DFT results

Crystal & Symmetry & System & Functional & Remark & Result \\
\hline
Pt$_{2}$In$_{3}$ & P$\bar{3}$m1, no. 164 & $\mathrm{Au_{Pt}}$, 1 in 18 & r²SCAN+SOC & - & near-Fermi-level density of states (DOS, window half-width ≈ 0.4 eV) 0.217 states/eV per atom \\
Co$_{3}$PdNi$_{4}$ & Pm, no. 6 & $\mathrm{Fe_{Co}}$ (next to 6 Co, 5 Ni and 1 Pd), 1 in 12 & r2SCAN meta-GGA & - & near-Fermi-level density of states (DOS, window half-width ≈ 0.4 eV) 0.936 states/eV per atom; spin polarization near the Fermi level -69.99 %; net spin magnetic moment per cell 36.47 μB; largest atomic spin magnetic moment 3.120 μB \\
MnFeNiGa & F$\bar{4}$3m, no. 216 & $\mathrm{Hg_{Ga}}$, 1 in 8 & DFT (PBEsol) & doubtful & near-Fermi-level density of states (DOS, window half-width ≈ 0.4 eV) 0.788 states/eV per atom; spin polarization near the Fermi level 50.32 %; net spin magnetic moment per cell 31.36 μB \\
GeSiCSn & Pmc21 & P substituting for Si, 1 in 8 & r2SCAN meta-GGA & - & near-Fermi-level density of states (DOS, window half-width ≈ 0.4 eV) 0.123 states/eV per atom \\
Sc$_{2}$IrNi$_{3}$ & R$\bar{3}$m, no. 166 & $\mathrm{Lu_{Sc}}$, 1 in 8 & HSE06 hybrid DFT & - & near-Fermi-level density of states (DOS, window half-width ≈ 0.4 eV) 0.589 states/eV per atom \\
RuNi$_{2}$Pt$_{2}$Pd & I$\bar{4}$m2, no. 119 & - & DFT (PBEsol) & - & near-Fermi-level density of states (DOS, window half-width ≈ 0.4 eV) 1.480 states/eV per atom; spin polarization near the Fermi level -5.11 %; Hill shear modulus 100.9 GPa; isotropic Young's modulus in the Voigt–Reuss–Hill (VRH) scheme 268.1 GPa; largest normal-mode wavenumber at the simulation cell's Brillouin-zone center 245.2 cm^-1; largest atomic spin magnetic moment 0.248 μB \\
ordered Si$_{0.5}$Ge$_{0.5}$ & R3, no. 146 & $\mathrm{Al_{Ge}}$ (next to 2 Ge and 2 Si), 1 in 16 & DFT (PBEsol) & - & near-Fermi-level density of states (DOS, window half-width ≈ 0.4 eV) 0.155 states/eV per atom \\
Y5HfP6 & C2/m & S substituting for P (site 1 of 2), 1 in 18 & r²SCAN+SOC & doubtful: the average over energy may be far from the value at the Fermi level itself, and can even change the other way & near-Fermi-level density of states (DOS, window half-width ≈ 0.4 eV) 0.195 states/eV per atom \\